First-principles data

1. Tm$_{2}$Mn$_{3}$Si$_{5}$(100) slab in P4/mnc, terminated by Mn over Mn and Tm and, on the other side, terminated by 3 Si over Tm: DFT (r2SCAN) mean surface energy 1.74 J/m², mean tensile surface stress averaged over directions 0.4 N/m
2. MnCo3Al2 in P-3m1, (0001) surface, ending in Co over Al, Co and Al and, on the other side, ending in Al over Co: DFT (r2SCAN) mean surface energy 2.74 J/m², mean tensile surface stress averaged over directions -1.0 N/m
3. LaMg$_{2}$(0001) slab in P6$_{3}$/mmc, terminated by half a layer of La over Mg and, on the other side, terminated by half a layer of La over 3 Mg: DFT (r2SCAN) mean surface energy 0.92 J/m², mean tensile surface stress averaged over directions 0.5 N/m
4. LaCr$_{4}$Al$_{8}$(101) slab in I4/mmm, terminated by half a layer of Al over Al and Cr$_{2}$Al$_{2}$ and, on the other side, terminated by half a layer of Al over LaCr$_{2}$Al$_{2}$: DFT (r2SCAN) mean surface energy 1.52 J/m², mean tensile surface stress averaged over directions 0.4 N/m
5. MnBe$_{2}$(0001) slab in P6$_{3}$/mmc, terminated by 3 Be over Mn and, on the other side, terminated by Mn over Be: DFT (r2SCAN) mean surface energy 2.62 J/m², mean tensile surface stress averaged over directions 0.6 N/m
6. In$_{4}$GeS$_{3}$(101) slab in I4/mmm, terminated by InGe over InS and, on the other side, terminated by InS over InS and InS: DFT (r2SCAN) mean surface energy 0.46 J/m², mean tensile surface stress averaged over directions 0.8 N/m
7. Ba$_{2}$InIrO$_{6}$(001) slab in C2/m, terminated by BaO over 2 O and, on the other side, terminated by In over O: DFT (r2SCAN) mean surface energy 1.01 J/m², mean tensile surface stress averaged over directions 1.1 N/m
8. ZnNiP4O12 in C2/c, (100) surface, ending in O over PO and, on the other side, ending in O over O and O: r²SCAN+U mean surface energy 0.80 J/m², filled surface states above valence top 0.47 eV, empty surface states below conduction bottom 0.69 eV, mean tensile surface stress averaged over directions 1.9 N/m
9. BaIn$_{2}$As$_{2}$(001) slab in P2/m, terminated by Ba over In and, on the other side, terminated by In over As: r²SCAN+rVV10 mean surface energy 0.56 J/m², mean tensile surface stress averaged over directions -0.1 N/m
10. LaRhC$_{2}$(112) slab in P4$_{1}$, terminated by C over C and LaC$_{2}$ and, on the other side, terminated by Rh over LaRh$_{2}$: DFT (r2SCAN) mean surface energy 1.19 J/m², mean tensile surface stress averaged over directions 0.3 N/m
11. Ta$_{5}$Si(110) slab in Cmmm, terminated by Si over Ta and, on the other side, terminated by Ta over Ta and Ta: DFT (r2SCAN) mean surface energy 2.57 J/m², mean tensile surface stress averaged over directions 3.3 N/m
12. Cu$_{3}$AsSe$_{2}$S$_{2}$(010) slab in Fmm2, terminated by Cu$_{2}$Se$_{2}$ over CuAsS$_{2}$ and, on the other side, terminated by CuAsS$_{2}$ over Cu$_{2}$Se$_{2}$: DFT (r2SCAN) mean surface energy 0.31 J/m², mean tensile surface stress averaged over directions 1.2 N/m